Calculated properties

KB2O3F in P321, no. 150
functional: r2SCAN meta-GGA
formation enthalpy: -2.71 eV atom⁻¹